Computed values

Calculations on gamma-titanium monoaluminide (space group P4/mmm) with revPBE yield a near-Fermi-level density of states (DOS, window half-width ≈ 0.4 eV) of 0.900 states/eV per atom. Calculations on a neutral zinc vacancy (VZn) (site 1 of 3) in ordered Mg0.25Zn0.75O (space group Pm) (supercell size: 32 atoms, reference: pure elements) with MACE-MPA-0 (machine-learned potential) yield an E_form of 4.29 eV. With rev-vdW-DF2, we obtain for O substituting for N in MoN (space group P63/mmc) (6.25% O) a near-Fermi-level density of states (DOS, window half-width ≈ 0.4 eV) of 0.471 states/eV per atom. With GGA-PBEsol, we obtain for a (001)-oriented germanium(II) telluride surface (space group Pnma) (6.4-Å-thick slab) an E_vac − E_VBM of 4.87 eV. Calculations on zinc tin nitride (space group P-6m2) with GGA-PBEsol yield an a of 3.630 Å, a unit cell dimension c of 4.487 Å, a calculated density of 6.877 g/cm³, an average nearest-neighbor distance of 2.096 Å and a shortest nearest-neighbor distance of 2.096 Å. Calculations on Nb substituting for Hf (4-fold site) in Hf3Ge2 (space group P4/mbm) (1 in 18) with GGA-PBE yield a ΔE_sub of 0.15 eV. Calculations on the (11-20) surface of wurtzite BeSe (space group P63mc) (7.3 Å film) with HSE03 yield a computed Eg^dir of 3.939 eV. Measurements on bulk BeSe (zincblende, F-43m) find a smallest direct gap of 5.5 eV (direct gap at zone centre). With GGA-PBE, we obtain for a neutral aluminum-on-arsenic antisite (AlAs) (next to 1 Al and 3 In) in AlGa2In2As5 (space group R3m) (supercell size: 40 atoms, reference: pure elements) (remark: doubtful) an E_form of 2.15 eV. Calculations on Al substituting for Si (site 2 of 3) in WSiC2 (space group P3m1) (1 in 12) with GGA-PBE yield a near-Fermi-level density of states (DOS, window half-width ≈ 0.4 eV) of 0.354 states/eV per atom. Calculations on bismuth incorporated on the germanium sublattice (BiGe) (site 1 of 2) in SnGe2Si3N8 (space group Pm) (1 out of 4) with GGA-PBEsol yield a computed largest energy gap near the Fermi level of 0.777 eV and a computed ε(lowest unoccupied) − ε(highest occupied) of 0.000 eV. With LDA, we obtain for a (010)-oriented cubic palladium diselenide surface (9.4-Å-thick slab) a near-Fermi-level density of states (DOS, window half-width ≈ 0.2 eV) of 0.419 states/eV per atom. Calculations on a (100)-oriented Cu5In3O4 surface (space group P2) (4.5-Å-thick slab) with r²SCAN yield an electron affinity χ of 3.88 eV. Calculations on N substituting for C in TiMoC (space group P3m1) (1 in 9) with GGA-PBE yield an a of 3.015 Å, a unit cell dimension c of 4.808 Å, an average nearest-neighbor distance at the 6-coordinate dopant site of 2.112 Å and a relative change in mean atomic volume of -0.299 %. Calculations on a sheet of 1T-TiTe2 (space group P-3m1) (1 layer) with PBE+D3(BJ) yield an enthalpy of formation of -0.55 eV/atom. With LDA, we obtain for nitrogen incorporated on the oxygen sublattice (NO) (site 1 of 2) in ordered Ge0.5Si0.5O2 (space group C2221) (1 out of 16) a net μ_spin per cell of 1 μ_B and a largest local spin magnetic moment μ_spin of 0.545 μ_B. Calculations on Te4Se5 (space group P1) with r²SCAN yield a CBM effective mass of 0.17 m₀. With r²SCAN, we obtain for silver incorporated on the calcium sublattice (AgCa) in Zn2CaSb2 (space group P-3m1) (1 out of 6) (remark: doubtful: it includes the strain energy of another functional's geometry) a ΔE_sub of 3.27 eV. Calculations on MgZn2-type Re2Zr with r²SCAN yield a near-Fermi-level density of states (DOS, window half-width ≈ 0.4 eV) of 0.862 states/eV per atom. With HSE, we obtain for GaScYN3 (space group P3m1) a computed largest energy gap near the Fermi level of 1.879 eV and a computed ε(lowest unoccupied) − ε(highest occupied) of 1.879 eV. Calculations on a (110)-oriented lithium zinc phosphide surface (space group F-43m) (10.2-Å-thick slab) with r2SCAN+D3(BJ) yield a surface energy of 0.92 J/m2. Calculations on In2Pd4CaSr3 (space group P1) with LDA yield a near-Fermi-level density of states (DOS, window half-width ≈ 0.4 eV) of 0.450 states/eV per atom and an enthalpy of mixing ΔH_mix from the C2/c end members Sr2Pd2In and Ca2Pd2In of 6.410 meV/atom. Calculations on ordered InSe0.5S0.5 (space group R3m) with LDA (remark: doubtful: it includes the strain energy of another functional's geometry) yield an enthalpy of formation of -0.55 eV/atom. With GGA-PBEsol, we obtain for nitrogen incorporated on the carbon sublattice (NC) (site 5 of 6) in TaSiC2 (space group P3m1) (1 out of 18) an a of 3.196 Å, a unit cell dimension c of 16.40 Å, an average nearest-neighbor distance at the 4-coordinate dopant site of 2.015 Å and a relative change in mean atomic volume of -0.560 %. With GGA-PBE, we obtain for phosphorus at a substitutional site (PGe) in diamond-cubic germanium (P doping level: 6.25%) an a of 5.766 Å, an average nearest-neighbor distance at the 4-coordinate dopant site of 2.494 Å and a relative change in mean atomic volume of 0.292 %.